Simulation summary

formula & space group & functional & elastic stiffness coefficient c$_{33}$ [GPa] & elastic stiffness coefficient c$_{44}$ [GPa] & Poisson's ratio (Voigt–Reuss–Hill average) & longitudinal wave speed c$_{L}$ in a polycrystal [km/s] & polycrystalline transverse sound velocity [km/s] & Debye temperature Θ$_{D}$ from the average sound velocity [K] \\
\hline
tetragonal Ca$_{4}$SSe$_{3}$ & No. 123 & GGA-PBEsol & 122.9 & 28.44 & 0.226 & 5.318 & 3.164 & 358.4 \\
Nb4CuGa & I422 & HSE06 & 325.1 & 121.8 & 0.273 & 6.120 & 3.418 & 445.4 \\
BaMnRhP2 & I-4m2 & HSE06 & 111.7 & 41.94 & 0.242 & 5.152 & 3.005 & 372.8 \\
tetragonal SnHgAu$_{2}$Te$_{4}$ & No. 121 & GGA-PBEsol & 59.48 & 20.59 & 0.375 & 2.977 & 1.331 & 140.0 \\
Nb2RuAl3 & R-3m & HSE06 & 322.7 & 116.2 & 0.275 & 6.850 & 3.819 & 509.3 \\
trigonal Cu$_{2}$GeTe$_{3}$ & No. 157 & GGA-PBEsol & 95.89 & 12.83 & 0.420 & 3.355 & 1.242 & 141.1 \\
trigonal TiNbZrN$_{3}$ & No. 164 & GGA-PBEsol & 604.0 & 128.3 & 0.263 & 8.451 & 4.790 & 724.3 \\
MoV2B6 & P6/mmm & GGA-PBEsol & 484.7 & 208.9 & 0.212 & 9.978 & 6.034 & 992.7 \\